Calculated properties

compound	space group	case	functional	mean P–Zn distance over 4 neighbors of the defect P atom in a 64-site cell with one k-point [Å]	total magnetic moment (spin contribution) [Bohr magnetons]
ZnTe	F-43m	P on Te's site, charge -1, Td symmetry	r²SCAN	2.327	0